r²SCAN predicts that Sc3C2 (P-3m1, No. 164) has a N(E) within ~0.2 eV of E_F of 0.330 states/eV per atom.